Sr₂RhTaO₆ (space group I4/m) | r²SCAN | rhodium 4d occupation number per atom 7.2 | centroid of the occupied Rh 4d PDOS (E_VBM = 0) -2.63 eV | tantalum 5d occupation number per atom 2.5 | centroid of the occupied Ta 5d PDOS (E_VBM = 0) -5.18 eV | oxygen 2p occupation number per atom 5.1 | centroid of the occupied O 2p PDOS (E_VBM = 0) -3.84 eV
Sr2YBiCu2O7 (space group Ima2) | r²SCAN+U | yttrium 4d occupation number per atom 1.2 | centroid of the occupied Y 4d PDOS (E_VBM = 0) -3.65 eV | bismuth 6s occupation number per atom 1.6 | centroid of the occupied Bi 6s PDOS (E_VBM = 0) -9.20 eV | bismuth 6p occupation number per atom 1.5 | centroid of the occupied Bi 6p PDOS (E_VBM = 0) -4.02 eV
C14H14N4O6 (space group P-1) | r²SCAN+rVV10 | carbon 2p occupation number per atom 2.4 | centroid of the occupied C 2p PDOS (E_VBM = 0) -5.58 eV | hydrogen 1s occupation number per atom 0.6 | centroid of the occupied H 1s PDOS (E_VBM = 0) -6.96 eV | oxygen 2p occupation number per atom 4.7 | centroid of the occupied O 2p PDOS (E_VBM = 0) -3.06 eV
Sr5Bi3O12 (space group P-1) | r²SCAN | bismuth 6s occupation number per atom 1.1 | Bi 6s-band center vs. E_F (occupied states) -9.48 eV | bismuth 6p occupation number per atom 1.2 | Bi 6p-band center vs. E_F (occupied states) -4.60 eV | oxygen 2p occupation number per atom 5.1 | O 2p-band center vs. E_F (occupied states) -2.60 eV
Zr₃SiC (space group Cmcm) | r²SCAN | zirconium 4d occupation number per atom 3.0 | Zr 4d-band center vs. E_F (occupied states) -2.03 eV | silicon 3p occupation number per atom 3.1 | Si 3p-band center vs. E_F (occupied states) -2.52 eV | carbon 2p occupation number per atom 3.3 | C 2p-band center vs. E_F (occupied states) -2.94 eV
V₇Ni₆ (space group R-3m) | r²SCAN | vanadium 3d occupation number per atom 4.0 | V 3d-band center vs. E_F (occupied states) -1.83 eV | nickel 3d occupation number per atom 8.8 | Ni 3d-band center vs. E_F (occupied states) -2.72 eV
TaV₂AuN (space group P4/mmm) | r²SCAN | tantalum 5d occupation number per atom 3.9 | Ta 5d-band center vs. E_F (occupied states) -3.33 eV | vanadium 3d occupation number per atom 3.8 | V 3d-band center vs. E_F (occupied states) -2.21 eV | gold 5d occupation number per atom 9.5 | Au 5d-band center vs. E_F (occupied states) -5.65 eV
Y₃Rh₈Bi (space group R3m) | r²SCAN | bismuth 6p occupation number per atom 3.0 | Bi 6p-band center vs. E_F (occupied states) -4.38 eV